{"formula": "non-crystalline germanium-antimony-tellurium-selenium (35 at.% Ge, 14 at.% Sb, 22 at.% Te and 29 at.% Se)", "xc": "r²SCAN+rVV10", "remark": "a learned potential made the glass; this method failed its lab check; its conductivities tend to be low", "thermal conductivity (Allen-Feldman, 100 K) [W/m-K]": 0.160, "thermal conductivity (Allen-Feldman, 150 K) [W/m-K]": 0.168, "thermal conductivity (Allen-Feldman, 200 K) [W/m-K]": 0.172, "thermal conductivity (Allen-Feldman, 250 K) [W/m-K]": 0.173, "thermal conductivity (Allen-Feldman, 400 K) [W/m-K]": 0.175, "thermal conductivity (Allen-Feldman, 500 K) [W/m-K]": 0.176}